In-Ga-Zn oxide (amorphous, 2:3:1 metal atomic ratio), O atom (bonded to 3 In; 2.86 Å from the defect) at an O vacancy (charge 0; the missing O was bonded to 1 In and 2 Ga; nearest metals In at 1.6 Å, Ga at 1.8 Å, Ga at 2.1 Å, In at 2.9 Å and In at 3.6 Å)
functional: r²SCAN
remark: such values missed their lab check; a learned potential made the glass
quadrupole coupling C_Q of ¹⁷O: 5.87 MHz
field-gradient asymmetry η: 0.21

the reaction Ru(PhEt)(chd)* → Ru(chd)* + PhEt* on Ru(0001) precovered with 7.5 CO per nm², 1.59 nm² cell, PhEt: ethylbenzene, chd: 1,3-cyclohexadiene
functional: RPBE//rev-vdW-DF2
remark: the clean surface's value is doubtful; DFT didn't follow the whole path; the saddle is mainly another motion than the bond's breaking
energy of the transition state less that on the clean surface, both relative to the gas: 1.28 eV